{"compound": "AgLi3H4Se2S2", "space_group": "P1", "system": "1 + 1 superlattice", "method": "HSEsol", "electron effective mass [m₀]": 0.38}
{"compound": "ZrTaSiGe3", "space_group": "Pmm2", "system": "2 + 2 superlattice", "method": "HSE06", "formation energy from the elements [eV per atom]": -0.30}
{"compound": "Zn2CuLaSi", "space_group": "Imm2", "method": "r²SCAN", "lattice parameter a [Å]": 4.185, "lattice constant b [Å]": 4.220, "c-axis length [Å]": 10.30, "volumetric mass density [g cm⁻³]": 6.597, "average nearest-neighbor distance ⟨d_NN⟩ [Å]": 2.611, "average bond length from Si to its 5 closest atoms [Å]": 2.465}
{"compound": "La2Au2AlInGa4", "space_group": "Pmm2", "system": "1 + 1 superlattice", "method": "MACE-MPA-0 (machine-learned potential)", "modulus of rigidity (Hill average) [GPa]": 32.99, "polycrystalline Young's modulus (Hill) [GPa]": 86.24, "ν_VRH": 0.307, "longitudinal sound speed in the polycrystalline material [km/s]": 3.779, "v_t (polycrystal) [km/s]": 1.994, "Θ_D (elastic) [K]": 237.3}
{"compound": "Co3RuNb2", "space_group": "R-3m", "method": "PBEsol", "lattice parameter a [Å]": 4.740, "c-axis length [Å]": 11.97, "volumetric mass density [g cm⁻³]": 9.914, "average nearest-neighbor distance ⟨d_NN⟩ [Å]": 2.517, "average bond length from Co to its 6 closest atoms [Å]": 2.387}
{"compound": "CsKCAs2", "space_group": "Cm", "system": "3 + 3 superlattice", "method": "r2SCAN+D3(BJ)", "formation energy from the elements [eV per atom]": -0.11}
{"compound": "PtPdCoFe3", "space_group": "P2/m", "system": "1 + 1 superlattice", "method": "vdW-DF2", "mean density of states in a window of roughly ±0.4 eV centred on E_F [states/eV per atom]": 0.821, "spin polarization near the Fermi level [%]": -29.89, "largest atomic spin magnetic moment [μB]": 2.717}
{"compound": "Al4IrCu", "space_group": "P4/mmm", "system": "1 + 1 superlattice", "method": "r²SCAN", "mean density of states in a window of roughly ±0.4 eV centred on E_F [states/eV per atom]": 0.400}
{"compound": "CrCu2SbTe4", "space_group": "R-3m", "system": "2 + 2 superlattice", "method": "LDA", "net magnetization [μB per atom]": 0.38}
{"compound": "Sc2SbS", "space_group": "R-3m", "method": "rMS-RPBEl", "mean density of states in a window of roughly ±0.4 eV centred on E_F [states/eV per atom]": 0.431}
{"compound": "Cu3AsSe2S2", "space_group": "P-42m", "system": "2 + 2 superlattice", "method": "HSE06", "mean density of states in a window of roughly ±0.4 eV centred on E_F [states/eV per atom]": 0.189}
{"compound": "Sn4AgCuZrHf", "space_group": "Pmm2", "system": "1 + 1 superlattice", "method": "r²SCAN", "mean density of states in a window of roughly ±0.4 eV centred on E_F [states/eV per atom]": 0.411}